First-principles data

- the gas-phase dissociative ionization e⁻ + SbH2(vinyl) → SbH2⁺ + C2H3 + 2 e⁻: ωB97M-V//ωB97X-D3(BJ) (remark: not checked against measurements) thermochemical onset at 0 K 11.36 eV
- wurtzite GaN alloyed with Sb at 4.17% of the cation sites, stress-free, one quasi-random Ga46Sb2N48 cell, uniform polarization reversal through the layered hexagonal structure: r2SCAN meta-GGA (remark: not checked against measurements) relative energy of the reversed state (initial state = 0, dopants not redistributed) 0.0 meV per formula unit, c-axis spontaneous polarization, half the polarization change on switching 128.0 μC/cm2
- Pca2₁ ZrO<sub>2</sub> with Gd on 3.12% and Nb on 3.12% of the cation sites, stress-free, one quasi-random Zr30GdNbO64 cell, lowest unconstrained path found for polarization reversal in 32 formula units: HSE06 on r2SCAN+rVV10 geometries (remark: 4f levels left out) theoretical VBM–CBM gap (at the transition state) 4.93 eV
- GaAl7N8 (space group Cm), Cr on Al's site, an ordered alloy, on the 4b site with 4 N neighbours at a mean 1.89 Å: r2SCAN meta-GGA no. of unpaired e⁻ (charge +3) 0.0, no. of unpaired e⁻ (charge +2) 1, no. of unpaired e⁻ (charge +1) 2, no. of unpaired e⁻ (charge 0) 3, no. of unpaired e⁻ (charge -1) 4, no. of unpaired e⁻ (charge -2) 5
- H_i in a-In-Zn-O (In:Zn = 1:1), 162-atom sample no. 1: HSE06 + transition-state theory with r2SCAN prefactors (remark: a learned potential made the glass; the activation energy is too high, to judge by measurements) activation energy of the defect diffusion coefficient, charge +1, 100–400 °C 1.06 eV, log₁₀(D₀ / cm² s⁻¹) for charge state +1, 100–400 °C -1.8
- N at an asymmetric GB (Σ75, misorientation angle 52.2°, planes (3 -4 0)/(2 -11 10)) in Mo (bcc), lowest arrangement found, 1.34 solute atoms per nm²: r2SCAN + Landauer transport (remark: this method missed its lab check on pure metals' clean boundaries) ΔRA relative to the clean boundary 0.062 fΩ m², specific resistance 1.01 fΩ m², ⟨R⟩ for electrons impinging from the (3 -4 0) grain 54.6 %, ⟨R⟩ for electrons impinging from the (2 -11 10) grain 53.9 %, Landauer conductance per unit area 0.5389 ×10¹⁵ S/m²
- substitutional Cl on the O site in amorphous In-Ga-O (In:Ga = 2:1), at an O site originally bonded to In at 2.08 Å, In at 2.14 Å, In at 2.15 Å, In at 2.40 Å: HSE06 (relaxed in HSE06) (remark: a learned potential made the glass; not checked against measurements; one site in one model) reaction energy E<sub>r</sub> for occupying the vacant O site from ½Cl<sub>2</sub> (charge state going from 0 to +1, electron chemical potential at the CBM, negative if downhill) -0.97 eV, reaction energy E<sub>r</sub> for occupying the vacant O site from ½Cl<sub>2</sub> (charge state going from +2 to +1, electron chemical potential at the CBM, negative if downhill) -0.75 eV
- electron-attachment-induced fragmentation of vapor-phase SbHF into SbH⁻ and neutral F: r2SCAN-D4//ωB97X-D3(BJ) (remark: not checked against measurements) thermochemical onset at 0 K 2.98 eV
- H_i in a-In-Zn-O (In:Zn = 1:5), charge +1, as a hydroxyl whose O is bonded to Zn at 1.99 Å, Zn at 2.00 Å, Zn at 2.08 Å, with the next O 1.93 Å from H: r2SCAN meta-GGA (remark: a learned potential made the glass; this method's wavenumbers just missed their lab check) harmonic vibrational frequency of the O-H stretch 3480 cm⁻¹, O–H distance 0.977 Å, Bader net charge on hydrogen 0.59 e
- Mg<sub>2</sub>Ni<sub>3</sub>Si Laves phase, r2SCAN structure: HSE06 hybrid DFT ballistic-limit conductance per cross-sectional area, current crossing the (0001) plane 0.687 ×10¹⁵ S/m², ballistic-limit conductance per cross-sectional area, current crossing the (10-10) plane 0.335 ×10¹⁵ S/m², ballistic-limit conductance per cross-sectional area, current crossing the (11-20) plane 0.334 ×10¹⁵ S/m², ballistic-limit conductance per cross-sectional area, current crossing the (10-11) plane 0.356 ×10¹⁵ S/m²
- antipolar Pbca HfO<sub>2</sub> co-doped with 6.25% La and 3.12% Ce on the cation sublattice and charge-compensated by 1.56% vacancies on the O sublattice, stress-free, one quasi-random Hf29La2CeO63 cell: HSE06 on r2SCAN+rVV10 geometries (remark: not checked against measurements) theoretical VBM–CBM gap (counting any defect levels) 4.02 eV
- the reaction SiH2N(CH3)2* → SiHN(CH3)2* + H* on Si-terminated MnP-type RhSi(011) (axes b < a < c): RPBE//rev-vdW-DF2 (remark: not checked against measurements) reaction energy relative to isolated adsorbed species, without coadsorbate interactions 0.02 eV
- two-atom system of uncharged F and Cl in free space, lowest electronic state found, relative to the separate atoms: scalar-relativistic Hartree-Fock (remark: not checked against measurements) potential energy of interaction with the atoms 0.8 Å apart 75.04 eV, potential energy of interaction with the atoms 0.9 Å apart 41.27 eV, potential energy of interaction with the atoms 1 Å apart 22.32 eV, potential energy of interaction with the atoms 1.1 Å apart 11.59 eV, potential energy of interaction with the atoms 1.2 Å apart 5.530 eV, potential energy of interaction with the atoms 1.3 Å apart 2.198 eV
- isolated slab with 6 metal-atom layers built from bulk P21/c HfO<sub>2</sub> in the (100) orientation, bare: one-shot HSE06 on r2SCAN+rVV10 orbitals and geometries (remark: not checked against measurements) E<sub>surf</sub> (mean of both faces) 1.83 J/m2, E<sub>rel</sub> (reference: bulk monoclinic P21/c) 516.7 meV per cation
- non-defect O atom near the interface of a-InGaZnO<sub>4</sub> with an a-HfO<sub>2</sub> overlayer, 0.7 Å into the amorphous InGaZnO4 from interface 1, total charge +1, reaction: O-H → H on another O, sought towards the channel's middle: r2SCAN meta-GGA (remark: one path at one site in one model; not checked against measurements) forward energy barrier 0.65 eV, reverse activation energy 0.71 eV, reaction energy ΔE<sub>r</sub> (E<sub>FS</sub> − E<sub>IS</sub>) -0.05 eV
- HfO<sub>2</sub>:La (Pca2₁, 6.25% cation-site substitution, 1.56% of O sites vacant for charge balance), stress-free, one quasi-random Hf30La2O63 cell, uniform polarization reversal with the polar and spacer layers swapping roles: r2SCAN+rVV10 mean anion displacement relative to the cations 0.522 Å, effective charge per anion over the polarization reversal path -1.94 e
- gaseous GaMe(nPr), name: methyl(propyl)gallium: r2SCAN-D4//ωB97X-D3(BJ) (remark: not checked against measurements) IP_vert 6.85 eV, adiabatic ionization potential 5.81 eV, EA (vertical) 0.47 eV, adiabatic electron affinity (EA_a) 0.95 eV, anion vertical detachment energy 1.21 eV
- amorphous In-Zn oxide (In:Zn = 5:1), O atom (bonded to 3 In and 1 Zn; 3.38 Å from the defect) at an O vacancy holding two H (charge +2; as one H on metal and a hydroxyl; the missing O was bonded to 3 In; nearest metals In at 2.1 Å, In at 2.1 Å, In at 2.3 Å, In at 3.4 Å and In at 3.6 Å): HSE06 on r2SCAN geometries (remark: such values missed their lab check; a learned potential made the glass; includes a lasting rearrangement of the glass) electric quadrupole coupling constant C_Q of the O-17 nucleus 2.85 MHz
- substitutional tungsten on an niobium site in a-Ni<sub>60</sub>Nb<sub>40</sub>, mean over sites: PBEsol on r2SCAN geometries (remark: not checked against measurements; a learned potential made the glass; only 2 sites gave a value; sites were chosen for an easy hop of the host's atom) binding energy of the solute–V_Nb pair at neighbouring sites (positive = bound) -0.13 eV, hopping barrier to a neighbouring vacant Nb site 1.29 eV
- Ru(PhEt)(chd) adsorbed on Ru(0001), PhEt: ethylbenzene, chd: 1,3-cyclohexadiene: rev-vdW-DF2 shortest C–Ru bond length between adsorbate and surface 2.20 Å, longest C-C bond length in the adsorbate 1.54 Å, r<sub>max</sub>(Ru–C), adsorbate-internal bonds 2.33 Å
- wurtzite Ga<sub>0.75</sub>Sc<sub>0.25</sub>N alloyed with Gd at 12.5% of the cation sites, stress-free, one quasi-random Ga30Sc12Gd6N48 cell, single domain: GGA-PBEsol (remark: the same calculation in r2SCAN+rVV10 missed its lab check) d<sub>33</sub> 21.0 pm/V, d<sub>31</sub> -8.1 pm/V, d<sub>15</sub> -3.7 pm/V, effective piezoelectric coefficient d33,f of a clamped film along c 11.16 pm/V
- parallel bilayer of GaSe-type AlTe on InSe in AbbA AbbA stacking, sites lettered from the bottom, anions in capitals, strained to a common lattice: rev-vdW-DF2 (remark: not checked against measurements) electrostatic potential of the top vacuum region relative to the bottom one 124.8 mV
- amorphous Al<sub>2</sub>O<sub>3</sub> with 7.2 OH/nm², reaction [C6H6N]* + Mo(MeCp)(CO)2(NO) → [C6H6N]Mo(MeCp)(CO)(NO)* + CO (Mo(MeCp)(CO)2(NO) = dicarbonyl(methylcyclopentadienyl)(nitrosyl)molybdenum) at a full inhibitor layer of aniline (bound by aniline + OH* → C6H6N* + H2O; 4.5 per nm²), 1.11 nm² cell, gas at 10 Pa: transition-state theory on ωB97M-V//r2SCAN+rVV10 (remark: not checked against measurements; from a constrained structure, not a true saddle; one patch of a glass that a learned potential made; the slab has a lower form; with estimated vibrations) activation energy for reaction out of the adsorbed state from the Arrhenius equation at 250 °C 4.44 eV, log10[k(250 °C)/s⁻¹] for the adsorbed precursor state reacting -31.4, log10 of the reactive sticking coefficient at 250 °C -43.9
- N on O's site in amorphous InGaZnO4 of low density (4.75 g/cm³), mean over sites, Fermi level at the conduction band minimum, against ½N2 and ½O2: HSE06 hybrid DFT (remark: a learned potential made the glass; not checked against measurements, and a related check on crystals missed; a single hole may be bound too weakly) energy of formation for charge state 0 4.62 eV
- O vacancy in the vicinity of the a-InGaZnO<sub>4</sub>/a-SiO<sub>2</sub> interface, 5.4 Å into the amorphous InGaZnO4 from interface 1, at a site bonded to 2 Ga + 1 In + 1 Zn: r2SCAN meta-GGA (remark: one site in one model; shallow levels aren't counted; a lower structure may be missing) stable charge state across the a-InGaZnO<sub>4</sub> band gap 2 e
- 4H-SiC (space group P63mc), Ga migration by the vacancy mechanism, path: the lowest for long-range travel within one plane, on Si's site, paired with a vacancy of Si, charge -1: r2SCAN meta-GGA (remark: the pair may not be bound; not checked against measurements) E<sub>m</sub> 4.81 eV
- pseudomorphic iridium on molybdenum (110): GGA-PBEsol (remark: the same calculation in r2SCAN+rVV10 missed its lab check on wetting) formation energy per atom of monolayer 1 relative to the unstrained bulk metal (negative = wetting) -0.38 eV, formation energy per atom of monolayer 2 relative to the unstrained bulk metal 0.56 eV, formation energy per atom of monolayer 3 relative to the unstrained bulk metal 0.28 eV, γ(1 ML/substrate) − γ(bare substrate), with μ<sub>metal</sub> = E<sub>bulk</sub> -0.87 J/m2, first-layer binding energy per atom with respect to isolated gas-phase atoms (positive if bound) 8.75 eV, overlayer-to-subsurface energy difference per atom, E<sub>sub</sub> − E<sub>surf</sub>, for the first ML capped by one substrate layer 0.39 eV
- NiCp(NO) adsorbed on Ni/Si-terminated NiSi(111): rev-vdW-DF2 ΔE<sub>ZPE</sub> upon adsorption -0.02 eV, q<sub>ads</sub> (Bader) -1.98 e, ΔΦ upon adsorption (1 adsorbate per 1.16 nm²) -0.60 eV, ω<sub>max</sub> of the adsorbate (harmonic) 3159 cm⁻¹
- Ga<sub>2</sub>O<sub>3</sub> (space group #12), β-gallia-type structure, axes b < c < a, β = 104°, in shear on (100) along [001], other stresses relaxed: RPBE true (Cauchy) shear stress when sheared by 1.4% 1.02 GPa, true (Cauchy) shear stress when sheared by 3.5% 2.57 GPa, true (Cauchy) shear stress when sheared by 7% 5.13 GPa, true (Cauchy) shear stress when sheared by 10.5% 7.66 GPa, true (Cauchy) shear stress when sheared by 14% 10.0 GPa, true (Cauchy) shear stress when sheared by 17.5% 12.0 GPa
- tetragonal (P42/nmc) ZrO<sub>2</sub> co-doped with La on 6.25% and Gd on 6.25% of the cation sites, with compensating vacancies on 3.12% of the O sites, stress-free, one quasi-random Zr28La2Gd2O62 cell: HSE06 hybrid DFT (remark: not checked against measurements) short lattice constant of the pseudocubic cell 5.141 Å, median of the three pseudocubic lattice parameters 5.142 Å, maximum pseudocubic lattice parameter 5.195 Å
- saddle point for the gas-phase SiH<sub>2</sub>Cl<sub>2</sub> + AlI<sub>3</sub> → SiH<sub>2</sub>ClI + AlClI<sub>2</sub> ligand-exchange reaction, singlet path: ωB97X-D3(BJ) interatomic distance R(Si-Cl) of the cleaving bond 2.33 Å, Mayer bond index of the breaking Si···Cl bond 0.66, interatomic distance R(Al-I) of the cleaving bond 2.55 Å, Mayer bond index of the breaking Al···I bond 0.82, forming Si–I bond length 2.79 Å, Si–I Mayer bond order (forming bond) 0.61
- IrCl(CO)<sub>3</sub>* → IrCl(CO)<sub>2</sub>* + CO* reaction on silicon-terminated IrSi(011) (axes b < a < c): RPBE//rev-vdW-DF2 (remark: it probably has a faster way to split) activation energy from the adsorbed reactant 0.01 eV, transition-state energy relative to the gas-phase reactant -1.56 eV